Calculated properties

We ran PBEsol on the (100) face of W5Mo7 (C2/m) (20.0 Å slab) and found that its electronic density of states near the Fermi level (within about 0.2 eV) is 0.644 states/eV per atom.
When TiCrAlC (P-6m2) is calculated with PBEsol, the electronic density of states near the Fermi level (within about 0.2 eV) is 0.686 states/eV per atom, the shear modulus (VRH average) is 125.1 GPa, the Hill-averaged Young's modulus is 301.4 GPa, the C11 is 335.1 GPa, the C12 is 79.63 GPa and the C13 is 97.98 GPa.
When Ni7Zn3 (C2/m) is calculated with LDA, the electronic density of states near the Fermi level (within about 0.2 eV) is 0.977 states/eV per atom, the spin polarisation near the Fermi level is -36.74 % and the maximum spin magnetic moment on a single atom is 0.297 Bohr magnetons.
When the (001) surface of Ni2SnAs (Pmmn) (13.0 Å film) is calculated with LDA, the electronic density of states near the Fermi level (within about 0.2 eV) is 0.616 states/eV per atom.